Calculated properties

| crystal | space group | system | theory | result |
|---|---|---|---|---|
| ordered W$_{0.5}$Mo$_{0.5}$Al$_{5}$ | P312 | uniaxial ε_[1$\bar{1}$00] = +1%, ε$_{⊥}$ = 0 | DFT-PBE | mean distance to the nearest neighbour 2.758 Å; shortest distance from Mo to its first shell of neighbours 2.753 Å; longest distance from Mo to its first shell of neighbours 2.867 Å |
| InAgBr2 | R3m | on the lattice of AuAgBr2 | DFT-PBEsol | mean distance to the nearest neighbour 2.797 Å; mean distance from the In site to its 4 nearest neighbours 2.971 Å |
| ordered Mg$_{0.75}$Cd$_{0.25}$ | Pm$\bar{3}$m | with the lattice vectors of Mg$_{3}$Tm | DFT-PBEsol | mean distance to the nearest neighbour 3.298 Å; mean distance from the Cd site to its 12 nearest neighbours 3.298 Å |
| Ga$_{3}$InN$_{3}$Sb | P3m1 | biaxially strained by -2.4% in the (0001) plane, cell otherwise fixed | rVV10 | mean distance to the nearest neighbour 2.089 Å; shortest distance from In to its first shell of neighbours 2.259 Å; longest distance from In to its first shell of neighbours 2.259 Å |
| PtTiS$_{2}$Se$_{2}$ | P$\bar{3}$m1 | biaxially strained by +3% in the (0001) plane, cell otherwise fixed | rev-vdW-DF2 | mean distance to the nearest neighbour 2.510 Å; shortest distance from S to its first shell of neighbours 2.499 Å; longest distance from S to its first shell of neighbours 2.499 Å |
| ordered Sn$_{0.5}$Ge$_{0.5}$S | - | isolated sheet, with the lattice vectors of SnGeSe$_{2}$ | DFT-PBEsol | mean distance to the nearest neighbour 2.455 Å; height between the outermost atoms 2.580 Å; mean distance from the S site to its first shell of neighbours 2.738 Å |
| ordered GaP$_{0.5}$Sb$_{0.5}$ | P$\bar{4}$m2 | biaxially strained by +3% in the (001) plane, cell otherwise fixed | DFT-PBEsol | mean distance to the nearest neighbour 2.512 Å; shortest distance from Ga to its first shell of neighbours 2.470 Å; longest distance from Ga to its first shell of neighbours 2.638 Å |
| CaPbRu2O6 | Imm2 | on the lattice of SrPbRu2O6 | DFT-PBE | mean distance to the nearest neighbour 2.110 Å; mean distance from the Ca site to its 5 nearest neighbours 2.437 Å |
| WZrHfC | P$\bar{6}$m2 | with the lattice vectors of HfTiWC | DFT-r2SCAN | mean distance to the nearest neighbour 2.368 Å; mean distance from the Zr site to its 12 nearest neighbours 3.052 Å |
| PtTiS$_{4}$ | P2/m | with the lattice vectors of HfPtS$_{4}$ | PBE+D3(BJ) | mean distance to the nearest neighbour 2.423 Å; mean distance from the Ti site to its 6 nearest neighbours 2.455 Å |
| SbVSe$_{4}$ | - | isolated sheet, ε$_{yy}$ = +1.6%, other strain components zero, y in-plane and ⊥ shortest lattice vector | DFT-PBEsol | mean distance to the nearest neighbour 2.523 Å; height between the outermost atoms 3.057 Å; shortest distance from Sb to its first shell of neighbours 2.744 Å; longest distance from Sb to its first shell of neighbours 2.747 Å |
| Y$_{2}$SiWO$_{8}$ | I$\bar{4}$ | uniaxial ε_[001] = +1.5%, ε$_{⊥}$ = 0 | DFT-PBEsol | mean distance to the nearest neighbour 1.834 Å; shortest distance from Y to its first shell of neighbours 2.274 Å; longest distance from Y to its first shell of neighbours 2.443 Å |
| Ni$_{2}$ZrCoSi$_{4}$ | Pm | with the lattice vectors of CoPtNi$_{2}$Si$_{4}$ | DFT-PBEsol | mean distance to the nearest neighbour 2.267 Å; mean distance from the Zr site to its 10 nearest neighbours 2.807 Å |
| LiGaBr4 | - | sheet | DFT-PBE | mean distance to the nearest neighbour 2.579 Å; height between the outermost atoms 3.024 Å; lattice constant a 3.831 Å; lattice constant b 6.633 Å; mean distance from the Li site to its 6 nearest neighbours 2.721 Å |
| TaLaO$_{4}$ | Cmmm | with the lattice vectors of YTaO$_{4}$ | DFT-r2SCAN | mean distance to the nearest neighbour 1.995 Å; mean distance from the La site to its 6 nearest neighbours 2.282 Å |
| CdI2-type FeBr$_{2}$ | - | with the lattice vectors of CoBr$_{2}$ | rev-vdW-DF2 | mean distance to the nearest neighbour 2.599 Å; mean distance from the Fe site to its 6 nearest neighbours 2.599 Å |
| ReMo$_{2}$WS$_{8}$ | P$\bar{6}$m2 | uniaxial ε_[11$\bar{2}$0] = +3%, ε$_{⊥}$ = 0 | PBE+D3(BJ) | mean distance to the nearest neighbour 2.395 Å; shortest distance from Re to its first shell of neighbours 2.383 Å; longest distance from Re to its first shell of neighbours 2.392 Å |
| ordered PbGe$_{0.5}$Si$_{2.5}$ | Cmm2 | with the lattice vectors of Sn$_{2}$GeSi$_{5}$ | DFT-r2SCAN | mean distance to the nearest neighbour 2.433 Å; mean distance from the Pb site to its 4 nearest neighbours 2.601 Å |
| NbInBa$_{2}$O$_{6}$ | P4/mmm | biaxially strained by +1% in the (001) plane, cell otherwise fixed | DFT-PBE | mean distance to the nearest neighbour 2.213 Å; shortest distance from In to its first shell of neighbours 2.106 Å; longest distance from In to its first shell of neighbours 2.323 Å |
| HfZr3Si4 | Pmmm | on the lattice of HfTi3Si4 | DFT-PBEsol | mean distance to the nearest neighbour 2.638 Å; mean distance from the Zr site to its 12 nearest neighbours 2.772 Å |
| ordered SnSe$_{0.8}$Te$_{0.2}$ | C2/m | with the lattice vectors of Pb$_{5}$Se$_{4}$Te | DFT-PBEsol | mean distance to the nearest neighbour 3.016 Å; mean distance from the Sn site to its 6 nearest neighbours 3.082 Å |
| WV$_{3}$S$_{8}$ | Imm2 | with the lattice vectors of Mo$_{3}$WS$_{8}$ | PBE+D3(BJ) | mean distance to the nearest neighbour 2.354 Å; mean distance from the V site to its 6 nearest neighbours 2.350 Å |
| NbPC | R$\bar{3}$m | with the lattice vectors of CrPC | rev-vdW-DF2 | mean distance to the nearest neighbour 2.206 Å; mean distance from the Nb site to its 15 nearest neighbours 2.624 Å |
| SnMg$_{4}$O$_{5}$ | R$\bar{3}$m | with the lattice vectors of Mg$_{4}$ZnO$_{5}$ | DFT-PBE | mean distance to the nearest neighbour 2.100 Å; mean distance from the Sn site to its 6 nearest neighbours 2.430 Å |